Formula  Space group  Case  experimental value  Method  Bulk modulus B [GPa]
MoNbN2  P4/mmm  -  -  PBEsol  347
monoclinic PtCo3Si4  Pm, no. 6  -  -  GFN1-xTB (tight binding)  166
cubic ruthenium dioxide  Pa-3, no. 205  -  bulk modulus 399 GPa (cubic Pa-3)  SevenNet-l3i5 (machine-learned potential)  292
monoclinic Al6Te2Se3S  Cm, no. 8  -  -  PET-OMAD-S+D3(BJ) (machine-learned potential)  32
tetragonal K4HI3  P4/mmm, no. 123  on the lattice of K4HBr3  -  PBEsol  27
wurtzite aluminum phosphide  -  -  AlP (F-43m): bulk modulus 95 GPa  GFN1-xTB (tight binding)  69
monoclinic Pd3Zn3SnGe  Pm, no. 6  -  -  PET-OMat-S (machine-learned potential)  101
orthorhombic EuZnSiSe4  Ama2, no. 40  -  -  PET-OMat-S (machine-learned potential)  31